Calculated properties

- CoNi3Si4 [Pm]: DFT (r2SCAN) volume 11.8 Å³/atom
- Ti2GaGe3 [C222]: DFT (r2SCAN) volume 15.9 Å³/atom